Computed values

Task: estimate the r2SCAN+D3(BJ) result for InGaS₃ [Cmc2₁] (+1% uniaxial strain parallel to [001]).
Answer: orientationally averaged effective hole mass (harmonic average) 0.804 m_e, strain energy per atom 0.798 meV/atom and axial stress under uniaxial loading (tensile positive) 1.200 GPa

Q: What does MS2 give for RbYBiH [R3m] (keeping the RbInBiH lattice) (remark: doubtful)?
A: The orientationally averaged effective hole mass (harmonic average) is 1.566 m_e.

Task: estimate the PBEsol result for LiIn₅S₄Se₄ [P4̄2m] (+1% uniaxial strain parallel to [110]) (remark: doubtful).
Answer: orientationally averaged effective hole mass (harmonic average) 0.382 m_e

Q: What does rVV10 give for silicon tetrafluoride (SiF₄) [C2/c] (remark: doubtful)?
A: The orientationally averaged effective hole mass (harmonic average) is 7.028 m_e.